Crystal, System, Theory, Remark, Result
bare platinum(111), "Mo(C6H6)2 adsorbed, 1.07 nm² supercell, gas pressure 10 Pa", transition-state theory on rev-vdW-DF2//r2SCAN+rVV10, this method missed its lab check on desorption; crowded by its periodic images; its electronic state is in doubt; the adsorbed molecule has a nearly broken bond, "lg θeq for molecular adsorption at 250 °C, with no reactions considered 0.0"
4H-SiC, "P–N complex (P(Si)–N(i)), 4H polytype, charge +1, spin 1/2, on the quasi-cubic site of Si, about C1 symmetry, nucleus: C with 1 P at 1.80 Å and 3 Si at 1.88 to 1.93 Å, 2.72 Å from the atom with the most spin", HSE06, -, ¹³C isotropic hyperfine parameter a_iso 18.2 MHz; axial component b of the carbon-13 hyperfine tensor (A∥ = a + 2b) 3.24 MHz; site spin magnetisation (Voronoi-cell integration) 0.028 electrons; atomic s spin population ρs (PAW sphere) 0.003 electrons; local p-channel spin population (PAW-sphere projection) 0.015 electrons
amorphous In-Ga-Zn oxide (In:Ga:Zn = 1:4:1), "In atom (bonded to 6 O at 2.09 to 2.29 Å), defect-free, quenched sample 2", LAK on r2SCAN geometries, "such values missed their lab check, which had only other elements; a learned potential made the glass", ¹¹⁵In quadrupolar coupling constant C_Q -181 MHz
amorphous In-Ga mixed oxide with a molar In-to-Ga ratio of 1:2, "O atom (bonded to 1 In and 2 Ga; 3.78 Å from the defect) at an O vacancy (charge +2; the missing O was bonded to 1 In and 2 Ga; nearest metals Ga at 1.8 Å, Ga at 2.2 Å, In at 2.7 Å, Ga at 3.5 Å and Ga at 3.5 Å)", r2SCAN, such values missed their lab check; a learned potential made the glass; includes a lasting rearrangement of the glass, ¹⁷O quadrupole coupling constant (C_Q) -4.75 MHz; ηQ 0.49